Computed values

Al₂Ga₃P₄Sb [R3m, rhombohedral]; PBEsol0+SOC; volume 21.5 Å³ per atom
NiYSe [Amm2]; hybrid DFT (HSE06); energy of formation -1.24 eV per atom
V₈SiGe₃ [P422, tetragonal]; DFT (PBEsol); lowest optical phonon at the zone centre (negative if imaginary) 83.66 cm⁻¹
Cs₂KInBr₃Cl [Pm, monoclinic]; DFT (PBEsol); volume 39.1 Å³ per atom
Cd₄Hg₄S₇Se [P3m1, trigonal]; Stillinger-Weber (force field); bulk modulus 64 GPa
Cd₃Sn₃Se₂Te₄ [C2/m, monoclinic], keeping the Pb₃Sn₃Se₂Te₄ lattice; hybrid DFT (HSE06) (remark: doubtful); theoretical band gap 0.30 eV
CaPb₃Ga₄O₁₀ [P1, triclinic]; MACE-MPA-0+D3(BJ) (machine-learned potential); energy of formation -1.88 eV per atom
GaAlPSb [Pmc2₁, orthorhombic], keeping the GaAlAsSb lattice; DFT (LDA); lowest optical phonon at the zone centre (negative if imaginary) 57.73 cm⁻¹
ScYAlN₃ [P3̄m1, trigonal]; MS0; hole mass (harmonic mean over directions) 0.455 m_e
Au2CdSiSe2STe [Cm]; v2-sregTM; hole mass (harmonic mean over directions) 0.439 m_e
Cu₅Ge [R32, rhombohedral], +2.4% isotropic strain within the (0001) plane; DFT (PBEsol); lowest optical phonon at the zone centre (negative if imaginary) 109.8 cm⁻¹
InGaNBi [P3m1, trigonal]; HSE12s; theoretical band gap 0.00 eV
Ca₂PtB [R3m, rhombohedral]; SevenNet-l3i5 (machine-learned potential); elastic constant C44 5.72 GPa; Poisson's ratio (Hill average) 0.346; longitudinal speed of sound in a polycrystal 3.416 km/s; transverse speed of sound in a polycrystal 1.656 km/s; elastic Debye temperature 193.7 K
La₆Sb₂BiAs₃ [C2, monoclinic]; DFT (PBEsol); theoretical band gap 0.00 eV
Pd2CuIn [I4/mmm]; LAK; density of states within about 0.4 eV of the Fermi level 0.254 states/eV per atom
GaB₄N₃P₂ [Imm2, orthorhombic]; PBE0; theoretical smallest direct gap 2.522 eV
Li₂NaInCl₆ [R3, rhombohedral]; r²SCAN+D3(BJ); volume 21.5 Å³ per atom
TiVB4 [P6/mmm]; AM05 (remark: doubtful: it includes the strain energy of another functional's geometry); energy of formation -0.99 eV per atom
HfZrGe₂ [P4/mmm, tetragonal]; optB88-vdW; theoretical band gap 0.00 eV
Zr₂PdCu₃Al₂ [P3m1, trigonal]; MACE-MPA-0 (machine-learned potential); shear modulus (Hill average) 58.25 GPa; Young's modulus (Hill average) 152.1 GPa; elastic constant C11 205.4 GPa; elastic constant C12 98.84 GPa; elastic constant C13 83.67 GPa; elastic constant C33 229.9 GPa
Hf₃TaCN₃ [Immm, orthorhombic]; DFT (r2SCAN); density of states within about 0.2 eV of the Fermi level 0.272 states/eV per atom
BeZnSeTe [R3m, rhombohedral]; B3LYP+SOC; theoretical smallest direct gap 2.026 eV
Mg2LaZnHg [Cmcm]; PET-OMat-S (machine-learned potential); volume 24.5 Å³ per atom
FeAuF₆ [R3̄, rhombohedral], -0.8% isotropic strain within the (101̄0) plane; DFT (PBEsol) (remark: without LO-TO splitting); top optical phonon 506 cm⁻¹